Compound	Symmetry	System	Theory	Remark	Result
rutile SnO2	No. 136	Co(Sn), net spin 2 μB at charge +1 and 1 μB at charge 0	r²SCAN	the spin is unsure; one charge would lose its carrier to a band; from an extrapolated curve; such values missed their lab check	lattice relaxation energy in charge state +1, starting from the relaxed structure of charge state 0 0.51 eV; Huang–Rhys factor in charge state +1, starting from the geometry of charge state 0 10
diamond cubic Si	Fd-3m	Ge on Si's site next to Zn on Si's site, net spin 2 μB at charge 0 and 1 μB at charge -1	HSE	the spin is unsure; from an extrapolated curve; such values missed their lab check	lattice relaxation energy in charge state 0, starting from the relaxed structure of charge state -1 0.11 eV; Huang–Rhys factor in charge state 0, starting from the geometry of charge state -1 5.0
alpha-quartz SiO2	-	B(i), net spin 0 μB at charge +3 and 1 μB at charge +2	HISS	one charge is never the lowest (negative U); an unsure charge correction; from an extrapolated curve; such values missed their lab check	lattice relaxation energy in charge state +2, starting from the relaxed structure of charge state +3 3.68 eV
wurtzite BeO	No. 186	B(Be), net spin 0 μB at charge -3 and 1 μB at charge -4, in a metastable form at charge -4	DD-r2SCAN	the same atoms are lower as another defect; an unsure charge correction; such values missed their lab check	lattice relaxation energy in charge state -3, starting from the relaxed structure of charge state -4 2.32 eV; lattice relaxation energy in charge state -4, starting from the relaxed structure of charge state -3 1.79 eV
MgO	-	Ge(Mg), net spin 0 μB at charge +2 and 1 μB at charge +1	HSE	one charge is never the lowest (negative U); such values missed their lab check	lattice relaxation energy in charge state +2, starting from the relaxed structure of charge state +1 2.07 eV; Huang–Rhys factor in charge state +2, starting from the geometry of charge state +1 27; effective phonon frequency ħΩ for charge state +2 in the +2/+1 configuration coordinate diagram 75 meV; effective phonon frequency ħΩ for charge state +1 in the +2/+1 configuration coordinate diagram 68 meV; PL FWHM (0 K, hole capture, initial charge +1) 0.87 eV
AlN	-	Fe(Al), net spin 4 μB at charge +1 and 5 μB at charge 0	r²SCAN	such values missed their lab check	lattice relaxation energy in charge state +1, starting from the relaxed structure of charge state 0 0.52 eV; Huang–Rhys factor in charge state +1, starting from the geometry of charge state 0 6.9; effective phonon frequency ħΩ for charge state +1 in the +1/0 configuration coordinate diagram 61 meV; lattice relaxation energy in charge state 0, starting from the relaxed structure of charge state +1 0.63 eV; Huang–Rhys factor in charge state 0, starting from the geometry of charge state +1 8.2; effective phonon frequency ħΩ for charge state 0 in the +1/0 configuration coordinate diagram 67 meV
cubic diamond (C)	-	(Al(C)–Va(C)) defect complex, net spin 2 μB at charge -1 and 1 μB at charge -2	r²SCAN	such values missed their lab check	lattice relaxation energy in charge state -1, starting from the relaxed structure of charge state -2 0.04 eV; Huang–Rhys factor in charge state -1, starting from the geometry of charge state -2 0.36; effective phonon frequency ħΩ for charge state -1 in the -1/-2 configuration coordinate diagram 99 meV; effective phonon frequency ħΩ for charge state -2 in the -1/-2 configuration coordinate diagram 95 meV; PL FWHM (0 K, hole capture, initial charge -2) 0.14 eV
4H-SiC	P63mc	Mg on Si's site next to a vacancy of Si, on the quasi-cubic site of Si and the quasi-cubic site of Si, net spin 1 μB at charge -1 and 2 μB at charge -2, in a metastable form at charge -2	HISS	the same atoms are lower as another defect; may be a broken-symmetry spin state; the spin is unsure; the pair isn't bound at some charges; such values missed their lab check	lattice relaxation energy in charge state -1, starting from the relaxed structure of charge state -2 0.68 eV; Huang–Rhys factor in charge state -1, starting from the geometry of charge state -2 12; effective phonon frequency ħΩ for charge state -1 in the -1/-2 configuration coordinate diagram 53 meV; lattice relaxation energy in charge state -2, starting from the relaxed structure of charge state -1 0.49 eV; Huang–Rhys factor in charge state -2, starting from the geometry of charge state -1 10; effective phonon frequency ħΩ for charge state -2 in the -1/-2 configuration coordinate diagram 43 meV